MACE-MPA-0 (machine-learned potential) run on La5 Nb1 O12 Ta1 (space group #5) finished: ΔEf = -3.5 eV/atom
DFT-PBEsol run on calcium nitride chloride (space group #194), (11-20) surface, film thickness 9.0 Å finished: electron affinity χ = 1.8 eV
DFT-PBEsol run on B2 Co3 Mn1 (space group #42), neutral Mn(Co) center (next to 4 B, 7 Co and 4 Mn), 36-atom supercell, referenced to the pure elements finished: formation energy = -0.2 eV
r2SCAN+D3(BJ)-ATM run on Ga2 In3 P4 Sb1 (space group #8), (0 1 0) surface, film thickness 4.1 Å finished: calculated smallest valence-to-conduction band gap at the same k-point = 2.008 eV
DFT (r2SCAN) run on pseudo-scheelite CsO4I, (0 0 1) surface, film thickness 14.4 Å finished: electron affinity χ = 4.2 eV
DFT (r2SCAN) run on Sc6WSb2 (space group P-62m) finished: average volume per atom = 23 Å³/atom
vdW-DF run on Mg2 Sc1 Zn1 (space group #99), (1 1 0) surface, film thickness 17.8 Å finished: density of states within about 0.2 eV of the Fermi energy = 0.745 states/eV per atom
DFT (r2SCAN) run on B1 Mg2 Ni3 (space group #166), Al(Ni) center, 1-in-12 replacement finished: ΔE_sub = -0.1 eV
hybrid DFT (HSE06) run on C5 Nb2 Ta3 (space group #71) (remark: doubtful: it includes the strain energy of another functional's geometry) finished: ΔEf = -0.7 eV/atom
hybrid DFT (HSE06) run on In1 La2 Pt4 Si3 (space group #21), Zn(Si) center (4-fold site), 1-in-9 replacement (remark: doubtful: it includes the strain energy of another functional's geometry) finished: ΔE_sub = 0.0 eV
DFT-PBEsol run on AuSn, (110) film, about 15 Å thick, with Pd for the outermost Au finished: mean nearest-neighbour (NN) spacing = 2.827 Å, vertical distance between the top and bottom atoms = 12.31 Å, shortest interatomic distance between a substituted site and the remainder of the film = 2.679 Å
DFT (r2SCAN) run on Al1 B8 Mg3 (space group #191) finished: lattice parameter a = 3.051 Å, unit-cell parameter c = 13.68 Å
TM run on Bi1 Ga2 Sn2 (space group #139), (1 0 0) surface, film thickness 7.7 Å finished: E_vac − EF = 4.0 eV
MACE-MPA-0 (machine-learned potential) run on Ba2 La4 O9 Sr1 (space group #146) finished: bulk elastic modulus = 86 GPa
DFT (LDA) run on Al2 In4 N3 P3 (space group #8), Se(P) center (next to 2 Al and 2 In), 1-in-9 replacement finished: density of states within about 0.4 eV of the Fermi energy = 0.094 states/eV per atom
hybrid DFT (HSE06) run on Ba1 In2 Ir1 Pd1 (space group #129) (remark: doubtful: it includes the strain energy of another functional's geometry) finished: ΔEf = -0.5 eV/atom